{"formula": "non-crystalline In₂O₃–Ga₂O₃–ZnO (36.2 mol% In₂O₃, 21.3 mol% Ga₂O₃, 42.5 mol% ZnO)", "xc": "r²SCAN+rVV10", "remark": "a learned potential made the glass", "harmonic heat capacity at 100 K [J/(g K)]": 0.189, "harmonic heat capacity at 150 K [J/(g K)]": 0.273, "harmonic heat capacity at 200 K [J/(g K)]": 0.337, "harmonic heat capacity at 250 K [J/(g K)]": 0.383, "harmonic heat capacity at 300 K [J/(g K)]": 0.416, "harmonic heat capacity at 400 K [J/(g K)]": 0.458}
{"formula": "amorphous Ta84Ba16 oxide", "xc": "r²SCAN+rVV10", "remark": "a learned potential made the glass", "harmonic heat capacity at 500 K [J/(g K)]": 0.342, "harmonic heat capacity at 600 K [J/(g K)]": 0.354}